DFT results

According to DFT-r2SCAN, a Ga atom (bonded to 4 O at 1.82 to 1.90 Å) in amorphous indium gallium zinc oxide with an atomic ratio of In:Ga:Zn = 2:1:1 (defect-free, quenched sample 4) (remark: such values missed their lab check; a learned potential made the glass) has a quadrupole coupling C_Q of ⁷¹Ga of 21.0 MHz and a field-gradient asymmetry η of 0.63.

According to DFT-r2SCAN, a Ga atom (bonded to 5 O; 2.60 Å from the defect) at interstitial H (charge -1; as a hydroxyl; nearest metals Ga at 2.6 Å, Ga at 2.6 Å, Zn at 3.1 Å, Zn at 3.1 Å and Zn at 3.2 Å) in melt-quenched amorphous InGaZnO4 (quench rate 3 K/ps) (remark: such values missed their lab check; a learned potential made the glass; metals trap two of the electrons, and in HSE06 such forms are almost never as stable as charge +1; includes a lasting rearrangement of the glass) has a quadrupole coupling C_Q of ⁷¹Ga of 28.2 MHz and a field-gradient asymmetry η of 0.27.

At the DFT-r2SCAN level, a Ga atom (bonded to 4 O; 3.92 Å from the defect) at interstitial H (charge +1; as a hydroxyl; nearest metals Ga at 2.4 Å, In at 2.6 Å, In at 2.7 Å, In at 2.9 Å and In at 3.0 Å) in amorphous indium gallium zinc oxide with an atomic ratio of In:Ga:Zn = 1:2:1 (remark: such values missed their lab check; a learned potential made the glass) shows a quadrupole coupling C_Q of ⁷¹Ga of -10.4 MHz and a field-gradient asymmetry η of 0.84.

According to DFT-r2SCAN, a Ga atom (bonded to 5 O; to 6 O without the defect; 2.23 Å from the defect) at an O vacancy holding two H (charge +2; as one H on metal and a hydroxyl; the missing O was bonded to 4 Ga; nearest metals Ga at 1.8 Å, Ga at 2.1 Å, Ga at 2.2 Å, Ga at 2.4 Å and Ga at 3.3 Å) in amorphous Ga2O3 (remark: such values missed their lab check; a learned potential made the glass) has a quadrupole coupling C_Q of ⁷¹Ga of -12.1 MHz and a field-gradient asymmetry η of 0.45.

According to HSE06 on r2SCAN geometries, a Ga atom (bonded to 4 O; 3.52 Å from the defect) at an O vacancy holding one H (charge +1; as H on metal; the missing O was bonded to 1 In and 3 Zn; nearest metals Zn at 2.0 Å, In at 2.1 Å, Zn at 2.4 Å, Zn at 2.5 Å and Zn at 3.4 Å) in amorphous indium gallium zinc oxide with an atomic ratio of In:Ga:Zn = 3:1:2 (remark: such values missed their lab check; a learned potential made the glass) has a quadrupole coupling C_Q of ⁷¹Ga of 17.0 MHz.

At the LAK on r2SCAN geometries level, a Ga atom (bonded to 4 O; 3.40 Å from the defect) at an O vacancy holding one H (charge -1; as H on metal; the missing O was bonded to 1 Ga and 3 Zn; nearest metals Ga at 1.5 Å, Zn at 1.7 Å, Zn at 1.8 Å, Zn at 2.0 Å and Ga at 3.3 Å) in amorphous ternary oxide containing gallium and zinc in a mole ratio of 1 to 1 (remark: such values missed their lab check; a learned potential made the glass; metals trap two of the electrons, and in HSE06 such forms are almost never as stable as charge +1) shows a quadrupole coupling C_Q of ⁷¹Ga of -18.1 MHz.

At the HSE06 on r2SCAN geometries level, a Ga atom (bonded to 5 O; 2.84 Å from the defect) at an O vacancy (charge 0; the missing O was bonded to 3 Ga; nearest metals Ga at 1.6 Å, Ga at 1.7 Å, Ga at 2.4 Å, Ga at 2.8 Å and Ga at 3.2 Å) in amorphous indium gallium zinc oxide with an atomic ratio of In:Ga:Zn = 1:4:1 (remark: such values missed their lab check; a learned potential made the glass) shows a quadrupole coupling C_Q of ⁷¹Ga of -16.6 MHz.

According to LAK on r2SCAN geometries, a Ga atom (bonded to 5 O; 3.61 Å from the defect) at interstitial H (charge +1; as a hydroxyl; nearest metals Ga at 2.4 Å, Ga at 2.6 Å, Ga at 2.6 Å, Ga at 2.8 Å and Ga at 3.4 Å) in amorphous ternary oxide containing gallium and zinc in a mole ratio of 5 to 1 (remark: such values missed their lab check; a learned potential made the glass; includes a lasting rearrangement of the glass) has a quadrupole coupling C_Q of ⁷¹Ga of 15.0 MHz.

According to LAK on r2SCAN geometries, a Ga atom (bonded to 5 O; to 6 O without the defect; 2.24 Å from the defect) at an O vacancy holding one H (charge +1; as H on metal; the missing O was bonded to 4 Ga; nearest metals Ga at 1.8 Å, Ga at 2.0 Å, Ga at 2.2 Å, Ga at 2.2 Å and Ga at 3.3 Å) in amorphous ternary oxide containing indium and gallium in a mole ratio of 1 to 2 (remark: such values missed their lab check; a learned potential made the glass) has a quadrupole coupling C_Q of ⁷¹Ga of 20.7 MHz.

At the HSE06 on r2SCAN geometries level, a Ga atom (bonded to 4 O; to 5 O without the defect; 3.12 Å from the defect) at interstitial H (charge -1; as a hydroxyl; nearest metals Ga at 2.5 Å, In at 2.6 Å, Ga at 2.7 Å, Ga at 3.0 Å and Ga at 3.1 Å) in amorphous In-Ga oxide (In:Ga = 1:5) (remark: such values missed their lab check; a learned potential made the glass; metals trap two of the electrons, and in HSE06 such forms are almost never as stable as charge +1; the sign means little, as η is near 1) shows a quadrupole coupling C_Q of ⁷¹Ga of -25.9 MHz.

At the r2SCAN with semicore states level, a Ga atom (bonded to 5 O at 1.85 to 2.12 Å) in amorphous indium gallium zinc oxide with an atomic ratio of In:Ga:Zn = 2:2:1 (defect-free, quenched sample 4) (remark: such values missed their lab check; a learned potential made the glass) shows a quadrupole coupling C_Q of ⁷¹Ga of -15.0 MHz.

At the DFT-r2SCAN level, a Ga atom (bonded to 4 O; 3.63 Å from the defect) at an O vacancy (charge +2; the missing O was bonded to 3 In and 1 Zn; nearest metals In at 2.3 Å, In at 2.4 Å, In at 2.4 Å, Zn at 2.7 Å and Ga at 3.6 Å) in amorphous indium gallium zinc oxide with an atomic ratio of In:Ga:Zn = 4:1:1 (remark: such values missed their lab check; a learned potential made the glass; includes a lasting rearrangement of the glass) shows a quadrupole coupling C_Q of ⁷¹Ga of -10.0 MHz and a field-gradient asymmetry η of 0.57.

According to LAK on r2SCAN geometries, a Ga atom (bonded to 4 O at 1.82 to 1.85 Å) in amorphous indium gallium zinc oxide with an atomic ratio of In:Ga:Zn = 1:3:2 (defect-free, quenched sample 2) (remark: such values missed their lab check; a learned potential made the glass) has a quadrupole coupling C_Q of ⁷¹Ga of -12.2 MHz.

At the LAK on r2SCAN geometries level, a Ga atom (bonded to 4 O at 1.80 to 1.85 Å) in amorphous In-Ga-Zn oxide (In:Ga:Zn = 4:2:3) (defect-free, quenched sample 3) (remark: such values missed their lab check; a learned potential made the glass) shows a quadrupole coupling C_Q of ⁷¹Ga of -8.2 MHz.

According to DFT-r2SCAN, a Ga atom (bonded to 4 O; 3.71 Å from the defect) at an O vacancy holding one H (charge +1; as H on metal; the missing O was bonded to 1 In, 2 Ga and 1 Zn; nearest metals Ga at 2.0 Å, Ga at 2.2 Å, Zn at 2.2 Å, In at 2.6 Å and Ga at 2.9 Å) in amorphous indium gallium zinc oxide with an atomic ratio of In:Ga:Zn = 2:3:1 (remark: such values missed their lab check; a learned potential made the glass; includes a lasting rearrangement of the glass; the sign means little, as η is near 1) has a quadrupole coupling C_Q of ⁷¹Ga of -7.4 MHz and a field-gradient asymmetry η of 0.98.

According to LAK on r2SCAN geometries, a Ga atom (bonded to 5 O; 3.43 Å from the defect) at interstitial H (charge +1; as a hydroxyl; nearest metals In at 2.7 Å, In at 2.8 Å, In at 2.8 Å, In at 3.0 Å and In at 3.0 Å) in amorphous ternary oxide containing indium and gallium in a mole ratio of 3 to 1 (remark: such values missed their lab check; a learned potential made the glass; includes a lasting rearrangement of the glass; the sign means little, as η is near 1) has a quadrupole coupling C_Q of ⁷¹Ga of -16.0 MHz.

According to LAK on r2SCAN geometries, a Ga atom (bonded to 4 O; 3.83 Å from the defect) at an O vacancy holding one H (charge -1; as H on metal; the missing O was bonded to 4 Zn; nearest metals Zn at 1.5 Å, Zn at 1.7 Å, In at 2.1 Å, Zn at 2.7 Å and Zn at 3.3 Å) in amorphous In-Ga-Zn oxide (In:Ga:Zn = 1:1:4) (remark: such values missed their lab check; a learned potential made the glass; it may ionize in a larger cell; metals trap two of the electrons, and in HSE06 such forms are almost never as stable as charge +1) has a quadrupole coupling C_Q of ⁷¹Ga of -14.4 MHz.